Calculated properties

r2SCAN+rVV10 run on Pt2SnBi3 (Pm) finished: main component Vzz of the EFG tensor at Sn = -12.5 ×10²¹ V/m², EFG asymmetry parameter η at the Sn site = 0.78
r2SCAN+rVV10 run on C20H28N6O6 (#2) finished: electron band mass = 2.40 m₀
r²SCAN run on TiCo3B2 (P6/mmm) finished: elastic stiffness C11 = 439 GPa, elastic stiffness C12 = 112 GPa, elastic stiffness C13 = 212 GPa, elastic stiffness C33 = 405 GPa, elastic stiffness C44 = 186 GPa
r2SCAN+rVV10 run on Ba4AsPI2 (#10) finished: theoretical lowest direct bandgap = 1.39 eV, theoretical energy gap including spin-orbit interaction = 1.35 eV
r2SCAN+U run on TiV3O8 (#1) finished: hull distance = 22 meV/atom, density = 3.92 g cm⁻³
r²SCAN run on CaLa5Ga3 (#193) finished: color coordinate L* = 82, a* coordinate in CIELAB color space = 1, color parameter b* = 0.00, chroma (C*ab) = 1
r²SCAN run on Pr3Al4Si6 (#164) finished: ⟨V_Bader⟩(Pr) = 21.5 Å^3, ⟨V_Bader⟩(Al) = 8.4 Å^3, ⟨V_Bader⟩(Si) = 29.6 Å^3
r²SCAN run on CaRh3Zn2 (P6/mmm) finished: Ca 3d partial density of states at the Fermi level per eV per Ca atom = 0.093, Rh 4d partial density of states at the Fermi level per eV per Rh atom = 1.44, Zn 3d partial density of states at the Fermi level per eV per Zn atom = 0.041
r²SCAN run on TaNi2B2 (#36) finished: ρλ product along the least favorable axis = 24.4 ×10⁻¹⁶ Ω m²
r2SCAN+rVV10 shifted to the HSE06 gap run on C10H7BrN2O2 (#2) finished: 589 nm refractive index along an indicatrix axis inclined at 25° to b = 1.56, index of refraction at 41° to the a-axis for a wavelength of 589 nm = 1.92, refractive index n for 589 nm light polarised at 43° to the c axis = 3.62
HSE run on FrNaPo (#129) finished: theoretical lowest direct bandgap = 1.86 eV, theoretical energy gap including spin-orbit interaction = 0.97 eV, theoretical minimum direct band gap with spin-orbit coupling = 1.12 eV
r²SCAN run on KBa4F10 (I4/m) finished: Curie temperature TC = 44 K, mean-field estimate of the ordering temperature = 59 K, asymptotic Curie temperature = 59 K, bandwidth of spin-wave excitations = 545 meV
r²SCAN run on AgZrO(AsO4) (#15) finished: V/N = 14.0 Å³ per atom
r2SCAN+rVV10 run on Cs2NpBr8 (C2/m) finished: theoretical band gap Eg = 1.55 eV
r²SCAN run on LaNiSn3 (#65) finished: bulk modulus B = 78 GPa
r2SCAN+rVV10 run on Rb2Ga2Te3 (#12) finished: average Rb Bader charge = 0.78 e, average Ga Bader charge = 0.53 e, average Te Bader charge = -0.87 e
r²SCAN run on Ca2Zr7O16 (#148) finished: average Ca Bader charge = 1.63 e, average Zr Bader charge = 2.68 e, average O Bader charge = -1.38 e
HSE run on TeSe2O6 (#14) finished: theoretical band gap Eg = 2.86 eV
r²SCAN run on Ni6GaAl3 (#11) finished: average Ni Bader charge = -1.01 e, average Ga Bader charge = 0.31 e, average Al Bader charge = 1.93 e
r2SCAN+rVV10 run on BaBi3 (#12) finished: electronic density of states at the Fermi level N(EF) = 0.22 per eV per atom
r²SCAN run on Sc2AgAu3 (#99) finished: free-carrier plasma frequency = 4.24 eV, Fermi velocity vF (rms) = 6.30 ×10⁵ m/s, figure of merit ρ0λ = 18.1 ×10⁻¹⁶ Ω m², smallest intraband plasma frequency = 3.44 eV, ωp,max = 4.58 eV, ρλ along the most favorable axis = 15.8 ×10⁻¹⁶ Ω m²
r²SCAN run on ZrNb (P4/nmm) (remark: metallic, and in good metals electrons carry most of the heat) finished: electronic thermal conductivity κe at 300 K estimated using the Wiedemann-Franz law = 16 W/(m K), bulk-to-shear modulus ratio = 4.51, longitudinal sound velocity vL = 4.51 km/s, transverse wave speed cT = 1.87 km/s, mean sound velocity vm = 2.11 km/s, Debye temperature θD = 229 K, minimal lattice thermal conductivity (k_min) = 0.61 W/(m K) [experiment: Nb0.5Zr0.5 (alloy, bcc, Im-3m): Debye temperature 238 K (calorimetric)]
r²SCAN run on MgInGaS4 (#74) finished: absolute value of eQV_zz/h at the indium nucleus = 40.6 MHz, highest nuclear quadrupole resonance frequency of indium = 6.52 MHz, main component Vzz of the EFG tensor at Ga = -2.50 ×10²¹ V/m², EFG asymmetry parameter η at the Ga site = 0.85, absolute value of eQV_zz/h at the gallium nucleus = 10.3 MHz, highest nuclear quadrupole resonance frequency of gallium = 5.75 MHz
r2SCAN+rVV10 run on C8H10CuN6S2 (P-1) finished: H 1s orbital occupancy per atom = 0.6, mean energy of the filled hydrogen 1s states measured from the valence band edge = -6.16 eV, S 3p orbital occupancy per atom = 4.3, mean energy of the filled sulfur 3p states measured from the valence band edge = -1.95 eV
r²SCAN run on SrMgPd (#189) finished: reflectivity (450 nm) = 45 %, reflectivity (550 nm) = 61 %, reflectivity (633 nm) = 74 %, reflectivity (650 nm) = 75 %
r2SCAN+rVV10 run on Ba2ScPd3Sb4 (#115) finished: imaginary part of the dielectric constant due to interband transitions at 0.5 eV = 51, imaginary part of the dielectric constant due to interband transitions at 0.75 eV = 18, imaginary part of the dielectric constant due to interband transitions at 1 eV = 12, imaginary part of the dielectric constant due to interband transitions at 1.25 eV = 10, imaginary part of the dielectric constant due to interband transitions at 1.5 eV = 9.5, imaginary part of the dielectric constant due to interband transitions at 2 eV = 10
r2SCAN+rVV10 run on C16H14Cl2N2 (#2) finished: V/N = 9.8 Å³ per atom
r²SCAN run on K2ZnO2 (#72) finished: absolute value of eQV_zz/h at the zinc nucleus = 11.4 MHz, highest nuclear quadrupole resonance frequency of zinc = 3.21 MHz, main component Vzz of the EFG tensor at O = -4.71 ×10²¹ V/m², EFG asymmetry parameter η at the O site = 0.24, absolute value of eQV_zz/h at the oxygen nucleus = 2.92 MHz, highest nuclear quadrupole resonance frequency of oxygen = 0.865 MHz
r²SCAN run on Hf5SnSb2 (I4/mcm) finished: V/N = 21.5 Å³ per atom
r²SCAN run on YNiCuZn (#160) (remark: metallic, and in good metals electrons carry most of the heat) finished: electronic thermal conductivity κe at 300 K estimated using the Wiedemann-Franz law = 50 W/(m K), bulk-to-shear modulus ratio = 2.49, longitudinal sound velocity vL = 4.55 km/s, transverse wave speed cT = 2.33 km/s, mean sound velocity vm = 2.61 km/s, Debye temperature θD = 303 K, minimal lattice thermal conductivity (k_min) = 0.78 W/(m K)
HSE run on Fr2TcCl6 (#225) finished: theoretical lowest direct bandgap = 3.34 eV
r²SCAN run on Ca4Ni2Ga3 (#12) finished: reflectivity (450 nm) = 50 %, reflectivity (550 nm) = 55 %, reflectivity (633 nm) = 57 %, reflectivity (650 nm) = 58 %